H2O2 on clean amorphous InGaZnO4, intact molecule, surface coverage 0.86 nm^-2 by rev-vdW-DF2//r2SCAN+rVV10 (remark: not checked against measurements; one small patch, and a learned potential made the glass; at best metastable, as a reacted form is lower in r2SCAN+rVV10) => adsorption energy E_ads (negative = exothermic) -1.28 eV